{"formula": "Σ5 (310)[001] symmetric tilt GB in CsCl-type NiAl with Ti on Al sites", "case": "1.29 solute atoms per nm²", "xc": "r2SCAN", "smallest distance between an titanium atom and any nickel atom [Å]": 2.43, "smallest distance between an titanium atom and any aluminum atom [Å]": 2.84, "expansion normal to the boundary relative to the clean boundary [Å]": 0.01}